When barium platinum oxide (BaPtO3) (space group Cmcm, no. 63) is calculated with MACE-MPA-0 (machine-learned potential), the G_H is 51.56 GPa, the aggregate Young's modulus Y (VRH) is 136.8 GPa, the ν_VRH is 0.326, the longitudinal wave velocity of the polycrystalline aggregate is 4.750 km/s, the transverse elastic wave velocity in the polycrystal is 2.413 km/s and the elastic-constant Debye temperature T_D is 332.0 K.